DFT results

* Mg2CaBN3 (P63/mmc, no. 194), ε_biax = -1% in the (0001) plane: vdW-DF-cx electronic density of states near the Fermi level (within about 0.4 eV) 0.182 states/eV per atom
* AgLa (Pm-3m, no. 221): HSE03 theoretical band gap E_g 0.00 eV; vs experimental value: band gap = 0 eV (a metal, no gap)
* YLaInSn (F-43m): DFT (LDA) (remark: doubtful: it includes the strain energy of another functional's geometry) ΔH_f -0.60 eV/atom
* CsScCdF6 (P312, no. 149): hybrid DFT (HSE06) elastic constant C33 25.29 GPa, elastic constant C44 8.92 GPa, Poisson's ratio (Voigt–Reuss–Hill average) 0.330, polycrystalline P-wave velocity 3.340 km s⁻¹, transverse elastic wave velocity in the polycrystal 1.683 km s⁻¹, Debye temperature (elastic) 204.1 K
* TiTaWMo (Pm, no. 6): PET-OMat-S (machine-learned potential) Voigt–Reuss–Hill shear modulus 54.40 GPa, E_VRH 149.7 GPa, Poisson's ratio (Voigt–Reuss–Hill average) 0.376, polycrystalline P-wave velocity 4.633 km s⁻¹, transverse elastic wave velocity in the polycrystal 2.067 km s⁻¹, Debye temperature (elastic) 272.3 K
* TiNb2C2 (Immm, no. 71): DFT (LDA) cell volume per atom 12.4 A^3/atom
* LiClF6 (R-3, no. 148): DFT-PBEsol (remark: doubtful) crystallographic density D_x 1.910 g/cc, a-axis lattice constant 9.433 Å, mean distance between the lithium site and the 12 closest atoms 2.827 Å
* Sr3PbO4 (Amm2, no. 38), +4.5% biaxial strain parallel to (100), zero out-of-plane strain: DFT (r2SCAN) minimum optical phonon frequency ω_min at the Γ point (imaginary modes negative) -129.4 cm^-1, mean electronic dielectric constant ε_∞ 4.571, direction-averaged n(0) 2.138